Computed values

hybrid DFT (HSE06) run on corundum (Al2O3), lanthanum-magnesium pair (LaAl–MgAl), charge 0, spin 1/2, about C1 symmetry, nucleus: O with 3 Al at 1.86 to 1.97 Å, 1 O at 2.12 Å and 1 Mg at 2.27 Å, with the most spin finished: principal ¹⁷O hyperfine value (smallest in size) = 16.7 MHz, principal ¹⁷O hyperfine value (middle in size) = 17.1 MHz, principal ¹⁷O hyperfine value (largest in size) = -223 MHz, core-polarization part of the isotropic ¹⁷O hyperfine coupling = 67.4 MHz
hybrid DFT (HSE06) run on monoclinic HfO2 [P2_1/c], palladium substitutional on hafnium (PdHf), charge -3, spin 1/2, about C1 symmetry, nucleus: O with 2 Hf at 1.94 to 2.05 Å and 1 Pd at 2.09 Å, 2.09 Å from the atom with the most spin finished: principal ¹⁷O hyperfine value (smallest in size) = -39.2 MHz, principal ¹⁷O hyperfine value (middle in size) = -39.5 MHz, principal ¹⁷O hyperfine value (largest in size) = -59.3 MHz, core-polarization part of the isotropic ¹⁷O hyperfine coupling = 4.46 MHz